crystal  symmetry  functional  shear modulus (Hill average) [GPa]  Young's modulus (Hill average) [GPa]  elastic constant C11 [GPa]  elastic constant C12 [GPa]  elastic constant C13 [GPa]  elastic constant C33 [GPa]
trigonal Ga$_6$P$_3$AsSb$_2$  P3m1  PET-MAD-S 1.6 (machine-learned potential)  40.33  100.0  121.3  36.80  30.32  140.3